Al2O3 layer on the (0001) surface of Al0.25Ga0.75N, Ga atom (bonded to 1 O at 1.84 Å and 3 N at 1.94 Å; bonded to the added O; 1.1 Å into the Al0.25Ga0.75N from the interface at the Ga face (0001) of Al0.25Ga0.75N) at a Ga dangling bond (backed by three N) with added OH (charge 0; 0.3 Å into the amorphous Al2O3 from the interface at the Ga face (0001) of Al0.25Ga0.75N) in a stack by PBEsol ΔSCF on HSE06 geometries (remark: atoms' shifts narrowly missed their lab check; one small model of the interface; the glass has partly ordered) -> Ga 2p BE shift (reference: mean line position inside defect-free Al0.25Ga0.75N) 0.19 eV, Ga 2p binding energy shift due to initial-state effects, relative to the line averaged over the Al0.25Ga0.75N interior before the defect is introduced -0.04 eV, screening part of ΔBE(Ga 2p) vs. avg. BE inside defect-free Al0.25Ga0.75N 0.23 eV
reaction Al(Me-amd)Cl* → Al(Me-amd)* + Cl* on Al-terminated Ni2Al3(10-11), Me-amd: N,N'-dimethylacetamidinate by rev-vdW-DF2 -> r(Al···Cl) of the scissile bond in the transition structure 2.52 Å, rigid-slab imaginary frequency at the first-order saddle point, given as a positive number 91 1/cm, q_ads(TS), net Bader charge -2.11 e, zero-point energy contribution to the forward activation barrier -0.03 eV
CH3CH2OH* → CH2CH2OH* + H* on Ru(0001) already carrying 9.8 × 10¹⁴ O adatoms/cm², lateral cell area: 1.02 nm² by harmonic transition-state theory on optB88-vdW//rev-vdW-DF2 (remark: the same calculation in rev-vdW-DF2 missed its lab check on clean surfaces' barriers; any barrier to entering the layer is left out) -> base-10 logarithm of the reaction probability per incident gas molecule at 300 °C, if not blocked by the layer -3.1
tetragonal SrTiO3, Os at the Ti position (Os(Ti)), spin magnetic moments of 1 and 2 μB in charge states +3 and +2, respectively by DFT-HSE06 (remark: depends on the cell's size; may include a distortion of the host itself; such energies were too low in their lab check) -> Eem for electron capture at q = +3 (vertical, if radiative) 1.44 eV, vertical defect-to-conduction-band transition energy, initial charge +2 3.12 eV, vertical emission energy for radiative capture of a hole by the defect in charge state +2 0.23 eV, vertical optical ionization energy, hole to the valence band, initial charge state +3 1.91 eV
exchange reaction ReF6(g) + SiCl4(g) → ReClF5(g) + SiCl3F(g) by transition-state theory with Eckart tunneling on ωB97M-V//ωB97X-D3(BJ) (remark: not checked against measurements; strong spin-orbit coupling is left out) -> log10 per-collision reaction probability (HPL, 100 °C) -22.6, log10 per-collision reaction probability (HPL, 200 °C) -19.0, log10 per-collision reaction probability (HPL, 300 °C) -16.6, log10 per-collision reaction probability (HPL, 400 °C) -14.9
reaction Al(CH3)2Cl* → Al(CH3)2* + Cl* on Al-terminated θ-CuAl2(001) precovered with 2.2 Me-amd per nm², 1.83 nm² cell, Me-amd: N,N'-dimethylacetamidinate by rev-vdW-DF2 (remark: this method missed its lab check on clean surfaces' barriers; the layer has a lower arrangement that the search missed; counts from the reactant's rearranged layer; the top may be too high, as its layer is in a higher form than the reactant's; the clean surface's cell may differ in width) -> ΔΔE_TS (covered − clean, each vs. gas phase) -0.17 eV
amorphous InGaO_x (In/Ga = 3/1), O atom (of a hydroxyl; neighbours Ga at 2.00 Å (which has 6 O), In at 2.14 Å (6 O); H at 0.979 Å; 0.98 Å from the defect) at interstitial H (charge +1; as a hydroxyl; nearest metals Ga at 2.5 Å, In at 2.5 Å, Ga at 2.7 Å, In at 2.7 Å and Ga at 3.0 Å) by DFT-r2SCAN (remark: not checked against measurements; a learned potential made the glass; includes a lasting rearrangement of the glass; without the cell's charged background, about 0.2 eV higher per unit of positive charge; with the core hole its sign may differ) -> O 1s binding energy shift without final-state effects, relative to the O average in the defect-free film 0.68 eV, initial-state ΔBE(O 1s) vs. the same atom without the defect 0.83 eV
Al(111) (clean), band of the Mo-F stretch of F bonded to Al and Mo (the 2nd highest in wavenumber of 3 such; one mode per cell) at the reacting site after the step MoF6 → MoF5* + F*, A_cell = 1.1 nm² by r2SCAN+rVV10 (remark: such values missed their lab check in r2SCAN+rVV10; the product may have lower forms) -> wave number (harmonic) 381 1/cm
slab model of the monoclinic HfO2 (111) surface (P21/c, free-standing, 6 cation layers), unpassivated, 1 Si on Hf sites per 49 Å² surface cell, dopants in the top cation layer by PBEsol on r2SCAN+rVV10 geometries (remark: the same calculation in r2SCAN+rVV10 missed its lab check) -> dopant segregation energy referenced to the film's central layers (negative when segregation is favoured) -1.553 eV per Si
bare Pt(111), surface Pt atom (bonded to 9 Pt, and to N of the adsorbate; 0.2 Å above the adsorbate-free surface's top heavy atom; one of 2 alike) beside intact adsorbed SiMe2(NMe2)2, coverage 0.94 per nm² by r2SCAN+rVV10 -> smallest bond length d(Pt–Pt) 2.80 Å, maximum Pt–Pt bond length 2.90 Å, Pt–N(ads) bond length 2.24 Å
hydroxylated monoclinic HfO2(-111) slab carrying 2.3 bridging and 2.3 terminal OH groups per square nanometer, band of the Hf-O stretch of OH bonded to two Hf (one mode per cell) at the reacting site after the step O-H* + MoOCl4 → O-MoOCl3* + HCl, A_cell = 1.3 nm² by DFT-PBEsol (remark: other bonds also changed, which the equation doesn't show; the product may have lower forms) -> mean length of the bonds involved in the stretch 2.062 Å
Mg3CdTe4 (P-43m, #215), Zr at the Cd position (Zr(Cd)), alloy with ordered site occupancies by DFT-HSE06 (remark: a further charge may be stable) -> highest thermodynamically stable charge state 2 e, lowest stable charge state 0.00 e